[r2SCAN+rVV10] La3CTe2 [C2/c]: band centre from the Fermi level (filled shells, Te 5s) = -11.88 eV, electrons per atom (filled shells, Te 5p) = 4.4, band centre from the Fermi level (filled shells, Te 5p) = -3.60 eV
[r2SCAN+rVV10] BaIn2SnBi2 [Pmc21]: band centre from the Fermi level (filled shells, Bi 6p) = -2.86 eV
[DFT-r2SCAN] Tl3MnCr2S6 [C2/m]: band centre from the Fermi level (filled shells, Cr 3d) = -2.54 eV, electrons per atom (filled shells, S 3p) = 4.7, band centre from the Fermi level (filled shells, S 3p) = -3.24 eV
[DFT-r2SCAN] Na3Pu3VS8 [R-3m]: band centre from the Fermi level (filled shells, S 3p) = -3.01 eV
[r2SCAN+U] KNp2Cl8 [P-1]: band centre from the Fermi level (filled shells, Cl 3p) = -2.74 eV
[DFT-r2SCAN] Y2Mo2Si2C [C2/m]: band centre from the Fermi level (filled shells, C 2p) = -3.43 eV
[r2SCAN+rVV10] In4GeSb2Po [I-42m]: band centre from the Fermi level (filled shells, Ge 4p) = -2.42 eV, electrons per atom (filled shells, Sb 5s) = 1.5, band centre from the Fermi level (filled shells, Sb 5s) = -9.34 eV, electrons per atom (filled shells, Sb 5p) = 3.5, band centre from the Fermi level (filled shells, Sb 5p) = -2.51 eV, electrons per atom (filled shells, Po 6p) = 4.2
[r2SCAN+rVV10] Rb3Np3SnSe8 [P2/m]: band centre from the Fermi level (filled shells, Sn 5s) = -6.30 eV, electrons per atom (filled shells, Sn 5p) = 1.8, electrons per atom (filled shells, Se 4p) = 4.7, band centre from the Fermi level (filled shells, Se 4p) = -2.59 eV
[r2SCAN+rVV10] Ba2HfTiSe6 [R-3m]: band centre from the Fermi level (filled shells, Se 4p) = -2.59 eV
[DFT-r2SCAN] La3FeC3 [Cmcm]: band centre from the Fermi level (filled shells, C 2p) = -2.58 eV
[DFT-r2SCAN] PbMo6Se8 Chevrel phase: band centre from the Fermi level (filled shells, Se 4p) = -3.30 eV
[r2SCAN+rVV10] La4SbAs2Se [P2/m]: band centre from the Fermi level (filled shells, Sb 5p) = -2.17 eV, electrons per atom (filled shells, As 4s) = 1.5, band centre from the Fermi level (filled shells, As 4s) = -10.45 eV, electrons per atom (filled shells, As 4p) = 3.8, band centre from the Fermi level (filled shells, As 4p) = -2.47 eV, electrons per atom (filled shells, Se 4p) = 4.6
[r2SCAN+rVV10] AgSnGeTe3 [P21/m]: band centre from the Fermi level (filled shells, Ge 4s) = -7.79 eV, electrons per atom (filled shells, Ge 4p) = 2.3, electrons per atom (filled shells, Te 5s) = 1.8, band centre from the Fermi level (filled shells, Te 5s) = -11.13 eV, electrons per atom (filled shells, Te 5p) = 4.3, band centre from the Fermi level (filled shells, Te 5p) = -2.67 eV
[r2SCAN+rVV10] Tl3CdBr6 [P21/c]: band centre from the Fermi level (filled shells, Br 4p) = -2.34 eV
[DFT-r2SCAN] TbNi4As2 [P42/mnm]: band centre from the Fermi level (filled shells, As 4p) = -4.74 eV
[DFT-r2SCAN] Cu2NiBS4 [I-4]: band centre from the Fermi level (filled shells, S 3p) = -4.21 eV
[DFT-r2SCAN] PrAsS [Pnma]: band centre from the Fermi level (filled shells, S 3p) = -2.85 eV
[DFT-r2SCAN] CuCrTaS4 [Imma]: band centre from the Fermi level (filled shells, S 3p) = -4.58 eV
[DFT-r2SCAN] La5Sn3C [P63/mcm]: band centre from the Fermi level (filled shells, Sn 5p) = -1.33 eV, electrons per atom (filled shells, C 2p) = 3.2, band centre from the Fermi level (filled shells, C 2p) = -1.42 eV
[DFT-r2SCAN] Li4CrU3S8 [C2/m]: band centre from the Fermi level (filled shells, S 3p) = -3.89 eV
[r2SCAN+rVV10] BaPdZrSe3 [P21/m]: band centre from the Fermi level (filled shells, Se 4p) = -3.51 eV
[DFT-r2SCAN] La3YCo8P8 [P4/mmm]: band centre from the Fermi level (filled shells, Co 3d) = -2.29 eV, electrons per atom (filled shells, P 3p) = 3.7, band centre from the Fermi level (filled shells, P 3p) = -4.62 eV
[r2SCAN+rVV10] Ag2SnSbS4 [Pmn21]: band centre from the Fermi level (filled shells, Sb 5s) = -9.01 eV, electrons per atom (filled shells, Sb 5p) = 2.4, electrons per atom (filled shells, S 3p) = 4.7, band centre from the Fermi level (filled shells, S 3p) = -3.48 eV
[r2SCAN+rVV10] Ba2InSbAs [P21/m]: band centre from the Fermi level (filled shells, As 4p) = -1.70 eV